formula	system	functional	remark	height of the monolayer's topmost atom above that of the uncoated surface, excluding hydrogen atoms [angstrom]
hydroxylated wurtzite ZnO(0001), with 5.6 bridging OH per nm²	ordered monolayer of the silanetriol C8H20O3Si (O-H* + R-Si(OH)3 → O-Si(OH)2R* + H2O, R = octyl), coverage 3.7 molecules nm⁻², 2 per surface cell	rev-vdW-DF2	this kind of calculation missed its lab check; the polar slab has an unscreened field; the silanes aren't cross-linked; protons moved, so the layer isn't quite the equation's product; includes a rearrangement of the surface	9.2
bare NiAl(110)	ordered monolayer of the amine C8H19N (R-NH2 → RNH2*, R = octyl), 3.46 molecules per nm², 2 per cell	rev-vdW-DF2	this kind of calculation missed its lab check	8.1
bare monoclinic ZrO2(-111) substrate	ordered monolayer of the alcohol C4H10O (R-OH → RO* + H*, R = butyl, H* on a surface anion), coverage 4.51 molecules nm⁻², 2 per surface cell	rev-vdW-DF2	this kind of calculation missed its lab check; protons moved, so the layer isn't quite the equation's product	5.6
clean iridium (111) surface	ordered monolayer of the sulfonic acid C6H6O3S (R-SO3H → RSO3* + ½ H2, R = phenyl), coverage 5.24 molecules nm⁻², 2 per surface cell	rev-vdW-DF2	this kind of calculation missed its lab check	7.2
clean AlN(10-10)	ordered monolayer of the amine C4H11N (R-NH2 → RNH2*, R = butyl), coverage 2.59 molecules nm⁻², 2 per surface cell	rev-vdW-DF2	this kind of calculation missed its lab check; protons moved, so the layer isn't quite the equation's product	3.3
bare Au(111)	ordered monolayer of the phosphonic acid C2H7O3P (R-PO(OH)2 → RPO3H* + ½ H2, R = ethyl), 3.43 molecules per nm², 1 per cell	rev-vdW-DF2	this kind of calculation missed its lab check; without the herringbone reconstruction	4.5
clean Cu2O(111)	ordered monolayer of the carboxylic acid C12H25NO2 (R-COOH → RCOO* + H*, R = 11-aminoundecyl, H* on a surface anion), coverage 3.23 molecules nm⁻², 1 per surface cell	rev-vdW-DF2	this kind of calculation missed its lab check; a non-stoichiometric surface may be more stable; protons moved, so the layer isn't quite the equation's product; includes a rearrangement of the surface	11.3
bare anatase TiO2(101)	ordered monolayer of the thiol C11H25NS (R-SH → RS* + H*, R = 11-aminoundecyl, H* on a surface anion), 5.17 molecules per nm², 2 per cell	rev-vdW-DF2	this kind of calculation missed its lab check; protons moved, so the layer isn't quite the equation's product	15.0
bare hexagonal La2O3(0001)	ordered monolayer of the sulfonic acid C18H38O3S (R-SO3H → RSO3* + H*, R = octadecyl, H* on a surface anion), 2.99 molecules per nm², 2 per cell	rev-vdW-DF2	this kind of calculation missed its lab check; includes a rearrangement of the surface	14.4